Calculated properties

1. Cr1 K1 O3 Y1 (space group Imm2): PBEsol (remark: not the ground state) cell volume per atom 13 Å³/atom
2. K2 Nb1 O6 Ta1 (space group Fm-3m): PBEsol cell volume per atom 13 Å³/atom
3. Al1 Ga1 Sb6 Tl4 (space group Pm): r2SCAN cell volume per atom 34 Å³/atom
4. O6 Pb2 Sn1 Zr1 (space group Fm-3m): r2SCAN cell volume per atom 14 Å³/atom
5. ordered In₀.₅Ga₀.₅Te (space group I4/mcm), (001) in-plane biaxial strain of +1.2%: CHGNet 0.3.0 (machine-learned potential) cell volume per atom 32 Å³/atom
6. Ba3 Hf1 O9 Zr2 (space group P4/mmm): r2SCAN cell volume per atom 15 Å³/atom
7. As1 Li2 P1 S6 (space group Cm), (100) in-plane biaxial strain of +1%: PBE cell volume per atom 23 Å³/atom
8. ordered Hf₀.₄Zr₀.₆S₂ (space group I4/mmm): MACE-MPA-0 (machine-learned potential) cell volume per atom 20 Å³/atom
9. Ga1 In2 N3 (space group P3m1): MACE-MPA-0 (machine-learned potential) cell volume per atom 15 Å³/atom
10. C1 Ge1 Si2 (space group P-4m2): LAK cell volume per atom 16 Å³/atom
11. ordered Ge₀.₇₅Sn₀.₂₅ (space group Cm): PBE cell volume per atom 27 Å³/atom
12. ordered HgCl₀.₅I₀.₅ (space group I4mm), +3% axial strain in the [110] direction: LDA cell volume per atom 30 Å³/atom